RuPdGa2 [Fm-3m] / PET-OMat-S (machine-learned potential) / energy of formation -0.42 eV per atom
Cu3HgCo4S8 [R-3m] / HSE06 (remark: doubtful: it includes the strain energy of another functional's geometry) / energy of formation -0.39 eV per atom
WAg [Cmme] / MACE-MPA-0 (machine-learned potential) / energy of formation 0.34 eV per atom
Ga2Al2PSb3 [Cm] / PET-MAD-S 1.6 (machine-learned potential) / energy of formation -0.29 eV per atom
CuAg3Cd2Ge2Se4Te4 [P1] / PBEsol / energy of formation -0.19 eV per atom
ordered Ta0.5Nb0.5N [P-62m] / r²SCAN / energy of formation -1.34 eV per atom
La2Co2BC3 [P1] / MACE-MPA-0 (machine-learned potential) / energy of formation -0.35 eV per atom
TiRhCoSn [F-43m] / GAM (remark: not the ground state; doubtful: it includes the strain energy of another functional's geometry) / energy of formation -0.57 eV per atom
As3SeS2Cl3 [R3] / rVV10 / energy of formation -0.51 eV per atom
La6RhCo2 [P-31m] / PBEsol / energy of formation -0.18 eV per atom
In3GaAsSb3 [R3m] / PBEsol / energy of formation -0.09 eV per atom
HfSe4 [P4/mcc] / r²SCAN / energy of formation -0.86 eV per atom
CuInTeS [Cc] / optPBE-vdW / energy of formation -0.40 eV per atom
VCu2 [Cmcm] / r²SCAN (remark: doubtful: it includes the strain energy of another functional's geometry) / energy of formation 0.17 eV per atom
Rb4Cd4O2Se3S [P1] / PBEsol / energy of formation -1.00 eV per atom
Ta3VS10 [Pm] / PET-MAD-S 1.6+D3(BJ) (machine-learned potential) / energy of formation -0.85 eV per atom
InGa3AlSb5 [Cm] / BLYP (remark: doubtful: it includes the strain energy of another functional's geometry) / energy of formation -0.21 eV per atom
Ba2NiPtGe6 [Amm2] / r²SCAN / energy of formation -0.57 eV per atom
YPdZn [P-62m] / optPBE-vdW (remark: doubtful: it includes the strain energy of another functional's geometry) / energy of formation -0.77 eV per atom
Mg2InY3Zn3 [Amm2] / OFR2 (remark: doubtful: it includes the strain energy of another functional's geometry) / energy of formation -0.40 eV per atom
MgNi2Cu3 [R-3m] / BEEF-vdW (remark: doubtful: it includes the strain energy of another functional's geometry) / energy of formation -0.02 eV per atom
BaSrSn2F12 [R-3m] / HSE06 / energy of formation -3.18 eV per atom
CaMgLa4Se6 [P2/m] / r²SCAN / energy of formation -2.09 eV per atom
Sc6InGaAl4N12 [Cm] / r²SCAN / energy of formation -1.50 eV per atom
Cu4SnGeTe6 [Cm] / HSE06 (remark: doubtful: it includes the strain energy of another functional's geometry) / energy of formation -0.22 eV per atom
LaNiCu2 [P-1] / HSE06 (remark: doubtful: it includes the strain energy of another functional's geometry) / energy of formation -0.21 eV per atom
Ce2PtRh5B2 [I4/mmm] / SevenNet-0 (machine-learned potential) / energy of formation -0.79 eV per atom
spinel silver tungstate / r²SCAN / energy of formation -1.39 eV per atom [observed: Ag2WO4 (phase not stated): formation enthalpy -221.2 kcal/mol, or -1.37 eV/atom (298 K)]
terbium vanadate [I41/amd] / r²SCAN / energy of formation -3.25 eV per atom
CsLiTeCl6 [P312] / HSE06 / energy of formation -1.25 eV per atom
Mg3Cd2BeS3Te3 [Cm] / WC / energy of formation -0.79 eV per atom
LaNiO6I [P312] / r²SCAN / energy of formation -1.63 eV per atom